DFT results

When a substitutional nitrogen impurity at the oxygen site (NO) in zircon (ZrSiO4) (charge 0, spin 1/2, about Cs symmetry, nucleus: O with 1 Si at 1.63 Å and 2 Zr at 2.13 to 2.29 Å, 2.86 Å from the atom with the most spin, mean of 2 alike) is calculated with PBEsol on HSE06 geometries, the Fermi contact hyperfine coupling a_iso of ¹⁷O is -2.14 MHz, the b(¹⁷O) in A∥ = a + 2b is -2.49 MHz, the ¹⁷O nuclear quadrupole coupling e²Qq/h is -2.52 MHz and the spin density integrated over the atom's Voronoi cell is 0.014 electrons.
When an O atom (neighbours Ga at 1.87 Å (which has 4 O), Ga at 1.90 Å (4 O), In at 2.23 Å (6 O)) in low-density a-InGaZnO4 model with ρ = 5.24 g·cm⁻³ (sample 1, generated by quenching, no defect introduced, smeared by 1 eV, energy axis anchored to the peak position measured for ZnO) is calculated with r2SCAN with a full core hole (remark: such values missed their lab check; a learned potential made the glass), the onset energy of the oxygen K-edge NEXAFS spectrum at the 0.25 Mb level is 532.49 eV, the O K-edge XAS centroid (528–548 eV) is 538.20 eV, the photon energy of the 1st of 3 absorption maxima at the oxygen K edge is 534.6 eV, the energy of the 2nd of 3 peaks in the O K-edge XANES is 541.0 eV and the energy of the 3rd of 3 peaks in the O K-edge XAS spectrum is 545.4 eV.
When an O atom (in Cl3MoO; bonded to Mo, and to Ru of the surface) of the adsorbed product of the step MoOCl4 → MoOCl3* + Cl* on bare Ru(0001) slab (adsorbate coverage of 0.99 per nm²) is calculated with PBEsol ΔSCF on r2SCAN+rVV10 geometries (remark: its lab check passed, but had no case like this; the product may have lower forms), the EB(O 1s) (EF = 0, calibrated to one experimental line) is 530.16 eV.
We ran HSE06 on r2SCAN geometries on an O atom (bonded to 1 In, 1 Ga and 2 Zn; to 1 In, 1 Ga and 1 Zn without the defect; 3.40 Å from the defect) at an O vacancy (charge 0; the missing O was bonded to 2 In, 1 Ga and 1 Zn; nearest metals Ga at 1.7 Å, In at 2.1 Å, In at 2.4 Å, Zn at 2.7 Å and Zn at 2.9 Å) in amorphous In-Ga-Zn oxide (In:Ga:Zn = 2:1:3) (remark: such values missed their lab check; a learned potential made the glass; it may ionize in a larger cell) and found that its C_Q (e²qQ/h) of ¹⁷O is 3.12 MHz.
We ran ωB97M-V/SMD//B3LYP-D4 with no outer waters on the water-solvated [B(C6H6O7)(OH)(H2O)] complex (tetrahedral, singlet, ligand bound by 1 alcohol O and 1 carboxyl O, protonated at carboxyl O ×2; ligand, in any protonation state: citrate) and found that its HOMO energy is -10.483 eV, its lowest unoccupied molecular orbital (LUMO) energy (state may be diffuse) is 0.648 eV, its implicit-solvent free energy of solvation is -142.1 kJ mol⁻¹ and its dipole moment is 10.62 D.
We ran DFT (PBEsol) on the band of the antisymmetric Hf-Cl stretch of Cl bonded to Hf (mixed with the torsion of OH bonded to Si; one mode per cell) at the reacting site after the step O-H* + HfCl4 → O-HfCl3* + HCl on amorphous SiO2 slab bearing 4.1 OH per square nanometer of surface (1.5 nm² surface cell) (remark: not checked against measurements; one small patch, and a learned potential made the glass; the product may have lower forms; less sure, as it couples to atoms that were held; rough, from few k-points) and found that its sum of the two in-plane components of the infrared intensity per cell is 15 km/mol.
We ran RPBE-D3//r2SCAN+rVV10 on HF on β-Si3N4(0001) (6.0 F/nm², 6.0 NH/nm²) (molecular adsorption, coverage 0.67 nm⁻²) (remark: not checked against measurements) and found that its adsorption energy E_ads (negative = exothermic) is -0.28 eV.
We ran DFT (LDA) on a parallel-oriented BN bilayer during a lateral shift of its top layer from Ab Bc to Ab Ca stacking (+4% equibiaxial strain, bottom-up stacking notation, uppercase anions) (remark: not checked against measurements) and found that its strained lattice constant a (fixed at the isolated layer's value at this strain) is 2.589 angstrom, its change in the electrostatic potential offset (upper vacuum plateau minus lower) is -378.5 mV, its switchable out-of-plane polarization P_2D (half the absolute change in dipole per area) is 1.676 pC/m, its barrier height along the sliding path is 5.71 meV per unit cell, its lateral sliding barrier divided by the in-plane cell area is 0.983 meV/Å² and its max. interlayer shear stress is 329 MPa.
We ran DD-r2SCAN on a potassium-on-zinc substitution in wurtzite ZnO [P63mc] (spin state with total moment 1 μB for defect charge 0 and 0 μB for defect charge -1) (remark: such values missed their lab check) and found that its accepting-mode phonon energy ħΩ for charge state 0, along the 0/-1 configuration coordinate is 22 meV, its Franck–Condon shift dFC in charge state -1, from the geometry of charge state 0 is 1.03 eV, its Huang–Rhys factor in charge state -1, starting from the geometry of charge state 0 is 32, its accepting-mode phonon energy ħΩ for charge state -1, along the 0/-1 configuration coordinate is 28 meV and its free-to-bound emission linewidth at 0 K (electron capture in charge state 0) is 0.45 eV.
We ran B2GP-PLYP-D3(BJ)//ωB97X-D3(BJ) on the gas-phase dissociative ionization e⁻ + FeCpCl(CO) → FeCpCl⁺ + CO + 2 e⁻ (remark: not checked against measurements; a ground state's spin is unsure) and found that its thermochemical threshold at 0 K is 8.89 eV.
We ran LAK + defect scattering theory on a substitutional bismuth impurity (BiRh) in Rh [Fm-3m] and found that its residual resistivity per atomic percent in the dilute limit is 3.71 μΩ cm per at.%.
We ran r2SCAN-D4//ωB97X-D3(BJ) on the gas-phase DI channel e⁻ + CF2Br2 → 2e⁻ + CFBr2⁺ + F and found that its thermochemical threshold at 0 K is 12.74 eV.
We ran DD-PBE0 on HSE06 geometries on F on O's site next to interstitial N in monoclinic HfO2 [P21/c] (charge +1, spin 1/2, on the O site with 3 Hf at a mean 2.08 Å, about C1 symmetry, nucleus: O with 1 N at 1.39 Å and 3 Hf at 2.16 to 2.31 Å, 1.39 Å from the atom with the most spin) (remark: this charge is never the stable one) and found that its Fermi contact hyperfine coupling a_iso of ¹⁷O is -18.3 MHz, its b(¹⁷O) in A∥ = a + 2b is -33.5 MHz, its ¹⁷O nuclear quadrupole coupling e²Qq/h is -9.70 MHz and its spin density integrated over the atom's Voronoi cell is 0.176 electrons.
When InP:Si (F-43m, N_Si = 7.3×10²⁰ cm⁻³, 3.7% of P sites) (neutral dopant superlattice, r2SCAN+rVV10 cell parameters of the undoped host) is calculated with DFT (r2SCAN) (remark: not checked against measurements), the change in the Fermi level's distance below the VBM on including SOC (rigid bands of the undoped host holding as many holes) is 0.027 eV.
When the elementary step *Al(CH3)2 + *MoF6 → *Al(CH3)2F + *MoF5 on the Mo(110) surface is calculated with r2SCAN+rVV10//rev-vdW-DF2 (remark: this method puts whole depositions too far uphill; an adsorbed state has a lower form, perhaps behind a barrier; a pose with a barely broken bond is lower), the ΔE of reaction with adsorbates at infinite separation is -2.30 eV.
We ran DD-RSH-CAM on a substitutional fluorine impurity at the oxygen site (FO) in rhombohedral TiBaO3 (remark: a further charge may be stable; this method missed its lab check) and found that its max. stable charge state q is 1 e and its lowest charge state that is stable is 0.00 e.
When the Hf vacancy on Si-terminated C49 HfSi2(021) (ideal bulk termination) is calculated with RPBE + transition-state theory with r2SCAN vibrations (remark: the same calculation in r2SCAN missed its lab check on pure metals' adatoms; its lowest form is Si vacancy plus Hf vacancy plus Si adatom; a lower path may exist; a lower form of the defect may exist; another, rearranged cut of this plane is lower; this ideal face wouldn't be stable in equilibrium), the lg D_defect (D in cm²/s, 300 °C, ⊥ [100]) is -28.1, the log10 of the surface diffusion coefficient for mass transport times layer thickness, δD_s in cm³/s, at 100 °C across [100] for the stoichiometric crystal is -63.6, the log10 of the surface diffusion coefficient for mass transport times layer thickness, δD_s in cm³/s, at 300 °C across [100] for the stoichiometric crystal is -44.0 and the log10 of the surface diffusion coefficient for mass transport times layer thickness, δD_s in cm³/s, at 400 °C across [100] for the stoichiometric crystal is -38.6.
We ran DFT (PBEsol) on a 6-atom W cluster on bare Si(100), with buckled dimers (p(2×2)) (lowest form found, unreacted with the surface) (remark: the same calculation in r2SCAN+rVV10 missed its lab check; an atom lies within the surface; rests on an intact structure that is metastable against reacting with the surface) and found that its energy per atom above the bulk-metal reference is 1.62 eV, its per-atom atomisation energy of the adsorbed cluster into gas-phase atoms, leaving the clean slab is 7.53 eV, its E_frag (4 + 2 atoms, fragments adsorbed) is 2.09 eV and its E_frag (3 + 3 atoms, fragments adsorbed) is 2.53 eV.
We ran HISS on an interstitial N2 molecule in a-InGaO with In:Ga = 1:5 (void-adjacent site where it sits as molecular N2 in charge state 0, neither N bonded to a metal, EF at the CBM, relative to N2 gas) (remark: a learned potential made the glass; not checked against measurements; without dispersion; one site in one model) and found that its E_f (q = 0) is 1.42 eV.
When the HF-assisted Si(OH)3-N(SiH3)2 + H2O reaction (aqueous Si–N cleavage, silicon nitride cluster model) (explicit solvation by 3 further H2O, 1 mol dm⁻³ etchant, by an associative mechanism) is calculated with ωB97M-V/SMD//B3LYP-D4 (remark: this method missed its lab check; ωB97M-V's Si-N barriers are far below those from measured etch rates), the activation free energy at 25 °C (largest rise from the reactants or any earlier minimum) is 80.5 kJ mol⁻¹, the log10 of the pseudo-first-order Eyring rate constant per bond in s⁻¹ at 25 °C and 1 mol/L etchant is -1.3 and the log_10 of the second-order transition-state theory rate constant per bond in M⁻¹ s⁻¹ (25 °C, dilute limit) is -1.3.
When In on C's site in 4H-SiC [P63mc] (4H polytype, hexagonal (h) C site, charge -1, no free-carrier scattering, 1e20 defects/cm³) is calculated with r2SCAN + T-matrix and Boltzmann transport (remark: this method missed its lab check on dopants that give free carriers; the defect's scattering is probably a little low), the 300 K lattice thermal conductivity k⊥c is 144 W m-1 K-1 and the lattice contribution to the thermal conductivity in the c direction at 300 K is 130 W m-1 K-1.
When an O atom (bonded to 2 In, 1 Ga and 1 Zn; 2.83 Å from the defect) at interstitial H (charge -1; as a hydroxyl; nearest metals Ga at 2.4 Å, In at 2.4 Å, In at 2.7 Å, Ga at 2.9 Å and In at 2.9 Å) in amorphous InGaZnO_x (In/Ga/Zn molar ratio 5/1/3) is calculated with DFT (r2SCAN) (remark: such values missed their lab check; a learned potential made the glass; the structure isn't a minimum in HSE06; metals trap two of the electrons, and in HSE06 such forms are almost never as stable as charge +1; includes a lasting rearrangement of the glass), the C_Q (e²qQ/h) of ¹⁷O is 4.09 MHz and the asymmetry ηQ of the quadrupole coupling tensor is 0.20.
When the aqueous cleavage of the Ge-Si bond of GeH(GeH3)(SiH3)-SiH3 (a cluster model of SiGe) by F⁻ (3 further explicit waters, etchant at 1 mol/L, direct path with no adduct) is calculated with PBE0-D3(BJ)/SMD//B3LYP-D4 (remark: this method missed its lab check), the free energy of the pre-reaction complex with respect to the isolated reactants at 25 °C is 33.7 kJ mol⁻¹, the Gibbs energy of the first intermediate relative to the separated reactants (with the bond broken and a new group on the center, 25 °C) is 172.6 kJ/mol, the second-intermediate free energy referenced to the free reactants (bond broken, entering group bonded to the centre, 25 °C) is 178.4 kJ mol⁻¹, the G(TS3, H transfer) − G(isolated reactants) at 25 °C is 182.0 kJ mol⁻¹ and the Gibbs energy ΔG of the post-reactive complex relative to the reactants at infinite separation (25 °C) is 82.4 kJ mol⁻¹.
We ran DFT (r2SCAN) on an In atom (bonded to 6 O; 3.13 Å from the defect) at interstitial H (charge +1; as a hydroxyl; nearest metals In at 2.7 Å, In at 2.7 Å, In at 2.8 Å, In at 3.0 Å and In at 3.1 Å) in amorphous InGaZnO_x (In/Ga/Zn molar ratio 4/1/1) (remark: not checked against measurements; a learned potential made the glass; the structure isn't a minimum in HSE06; includes a lasting rearrangement of the glass; without the cell's charged background, about 0.2 eV higher per unit of positive charge; with the core hole its sign may differ) and found that its initial-state In 1s core-level shift (CLS) from the mean In binding energy in the defect-free film is 0.13 eV and its initial-state In 1s core-level binding energy shift relative to the same atom in the defect-free structure is -0.02 eV.